DFT results

1. Pt-Zn-Ga compound PtZn₂Ga [No. 123]: r2SCAN+SOC heat of formation -0.33 eV per atom
2. calcium pyrotantalate [No. 12]: DFT-LDA heat of formation -3.44 eV per atom
3. Ti-Ta-Cu compound Ti₄TaCu₃ [No. 123]: MACE-MPA-0 (machine-learned potential) heat of formation -0.04 eV per atom
4. Sr4HfGe3O12 [P-1]: MACE-MPA-0 (machine-learned potential) heat of formation -2.67 eV per atom
5. VW2MoSi8 [P4/mmm]: LAK heat of formation -0.28 eV per atom
6. V-Ir compound VIr [No. 221]: LAK heat of formation -0.50 eV per atom
7. La-Sc-Cu compound LaSc₂Cu [No. 99]: SevenNet-l3i5 (machine-learned potential) heat of formation -0.10 eV per atom
8. Sr-Au-Zn-Ga compound SrAuZnGa [No. 160]: WC (remark: doubtful: it includes the strain energy of another functional's geometry) heat of formation -0.46 eV per atom